Simulation summary

low-density a-InGaZnO$_{4}$ (ρ = 4.75 g/cm³), O atom (bonded to 2 In, 1 Ga and 1 Zn; 2.93 Å from the defect) at an O vacancy holding one H (charge -1; as H on metal; the missing O was bonded to 2 In and 1 Zn; nearest metals In at 1.4 Å, In at 2.4 Å, Zn at 2.6 Å, Ga at 3.1 Å and In at 3.7 Å) | LAK on r²SCAN geometries (remark: such values missed their lab check; a learned potential made the glass; metals trap two of the electrons, and in HSE06 such forms are almost never as stable as charge +1) | oxygen-17 quadrupolar coupling C_Q: 2.88 MHz